First-principles data

r²SCAN gives Ta₃Si₂Ge₄ in C2, no. 5 a density of states within about 0.4 eV of the Fermi level of 0.292 states/eV per atom. PBE+D3(BJ) gives In substituting for Sn in TaSnSe4 in P2/m (1 in 4) a density of states within about 0.4 eV of the Fermi level of 0.324 states/eV per atom. PBE+D3(BJ) gives a neutral C interstitial in β-tin Si in I41/amd (32-atom cell) a density of states within about 0.4 eV of the Fermi level of 0.361 states/eV per atom. r²SCAN predicts that arsenic substituting for phosphorus (next to 6 Hf and 3 Ru) in hafnium ruthenium phosphide HfRuP in P31m, no. 157 (1 in 9) has a density of states within about 0.4 eV of the Fermi level of 0.458 states/eV per atom. GGA-PBEsol predicts that indium substituting for aluminum in Al-Zn compound AlZn in P-6m2, no. 187 (1 in 18) (remark: doubtful) has a density of states within about 0.4 eV of the Fermi level of 0.324 states/eV per atom. LDA gives a nanosheet of tantalum telluride TaTe₂ (remark: doubtful) a density of states within about 0.4 eV of the Fermi level of 0.578 states/eV per atom. GGA-PBEsol predicts that a neutral vacant germanium site (next to 1 Ge and 3 Sn) in SnSi₃Ge₄ in P3m1, no. 156 (32-atom cell) has a density of states within about 0.4 eV of the Fermi level of 0.203 states/eV per atom. r²SCAN gives a neutral Zr vacancy (next to 5 C and 1 N) in Zr2CN in P4/mmm (48-atom cell) a density of states within about 0.4 eV of the Fermi level of 0.247 states/eV per atom. SCAN gives a neutral H interstitial in Zr2As3Se in P4mm (24-atom cell) a density of states within about 0.4 eV of the Fermi level of 0.220 states/eV per atom. TPSS predicts that palladium substituting for silver in Ba-Ir-Ag-In compound BaIrAgIn₂ in I4mm, no. 107 (1 in 5) has a density of states within about 0.4 eV of the Fermi level of 0.595 states/eV per atom. GGA-PBEsol gives a neutral vacant silicon site (site 3 of 5) in Si₅C in C2/m, no. 12 (24-atom cell) a density of states within about 0.4 eV of the Fermi level of 0.232 states/eV per atom. SCAN gives CuO in P42/mmc a density of states within about 0.4 eV of the Fermi level of 0.558 states/eV per atom. LDA predicts that ZrTiSe4 in P2/m (under +2.4% of biaxial strain in the (100) plane) has a density of states within about 0.4 eV of the Fermi level of 0.247 states/eV per atom. GGA-PBEsol gives Ag3LiCd2 in P-3m1 a density of states within about 0.4 eV of the Fermi level of 0.282 states/eV per atom, a highest zone-centre vibration of the computed cell of 304.2 cm⁻¹, a Drude plasma energy (mean over directions) of 8.074 eV, a Drude plasma energy (in the basal plane) of 8.003 eV, a Drude plasma energy (along c) of 8.213 eV and a resistivity times mean free path, ρλ (mean over directions) of 9.501 10⁻¹⁶ Ω m². r²SCAN predicts that a neutral aluminum antisite on the nickel site in Ni-Cu-Al compound NiCuAl in P3m1, no. 156 (27-atom cell) has a density of states within about 0.4 eV of the Fermi level of 0.509 states/eV per atom. r²SCAN gives a nanosheet of niobium sulfide NbS₂ a density of states within about 0.4 eV of the Fermi level of 0.514 states/eV per atom and a mean in-plane Young's modulus of the sheet of 86.19 N/m. r²SCAN predicts that zinc substituting for silicon (next to 2 Si, 2 Ti and 3 Zr) in zirconium titanium platinum silicide Zr₂TiPtSi₄ in Pm, no. 6 (25% Zn) has a density of states within about 0.4 eV of the Fermi level of 0.419 states/eV per atom. GGA-PBEsol gives hafnium substituting for calcium in calcium copper phosphide Ca₂Cu₆P₅ in Fmmm, no. 69 (1 in 4) (remark: doubtful: it relaxed to a cell whose proportions differ from the given one's by over 8%) a density of states within about 0.4 eV of the Fermi level of 0.242 states/eV per atom. GGA-PBE predicts that the Na-Mg-In-Pb compound Na₈MgIn₃Pb₄ in P-6m2, no. 187 has a density of states within about 0.4 eV of the Fermi level of 0.359 states/eV per atom. GGA-PBEsol gives tungsten substituting for niobium in tantalum niobium carbide TaNbC₂ in R-3m, no. 166 (1 in 7) a density of states within about 0.4 eV of the Fermi level of 0.352 states/eV per atom. GGA-PBEsol predicts that Li substituting for Cu (site 5 of 6) in Cu15Al4 in P4/mmm (6.67% Li) has a density of states within about 0.4 eV of the Fermi level of 0.308 states/eV per atom. GGA-PBEsol gives Be₃La₂AsP₃ in P-6m2, no. 187 a density of states within about 0.4 eV of the Fermi level of 0.219 states/eV per atom. r²SCAN predicts that a neutral vacant yttrium site in Y-Th compound YTh₃ in Pm-3m, no. 221 (32-atom cell) has a density of states within about 0.4 eV of the Fermi level of 1.536 states/eV per atom. vdW-DF predicts that α′-Ag₃In in Pm-3m, no. 221 (remark: doubtful: the k-mesh, or the interpolation on it, may be too coarse) has a density of states within about 0.4 eV of the Fermi level of 0.341 states/eV per atom. r²SCAN gives a neutral Ge-on-Ni antisite (next to 4 Ge, 4 Pt and 2 Si) in Pt2Ni2SiGe3 in Pm (32-atom cell) a density of states within about 0.4 eV of the Fermi level of 0.343 states/eV per atom. GGA-PBE predicts that arsenic substituting for silicon in SiGe in Iba2, no. 45 (12.5% As) has a density of states within about 0.4 eV of the Fermi level of 0.258 states/eV per atom. LDA predicts that the titanium nitride Ti₈N₅ in P-4m2, no. 115 has a density of states within about 0.4 eV of the Fermi level of 0.571 states/eV per atom. PW91 gives L10 CuNi (remark: doubtful) a density of states within about 0.4 eV of the Fermi level of 1.073 states/eV per atom. vdW-DF-cx gives D019 WCo₃ a density of states within about 0.4 eV of the Fermi level of 0.855 states/eV per atom, a spin polarisation near the Fermi level of -3.25 % and a largest spin moment on one atom of 0.188 μB. GGA-PBEsol predicts that a neutral Pd vacancy in CaPd2As2 in I4/mmm (25-atom cell) has a density of states within about 0.4 eV of the Fermi level of 0.424 states/eV per atom. GGA-PBEsol gives the iron zinc oxide Fe₅ZnO₈ in F-43m, no. 216 (remark: not the ground state) a density of states within about 0.4 eV of the Fermi level of 0.751 states/eV per atom, a spin polarisation near the Fermi level of -94.46 % and a largest spin moment on one atom of 3.365 μB. GGA-PBEsol predicts that a neutral vacant copper site in Ba₂LaCu₂TlO₇ in Pmm2, no. 25 (26-atom cell) has a density of states within about 0.4 eV of the Fermi level of 0.315 states/eV per atom.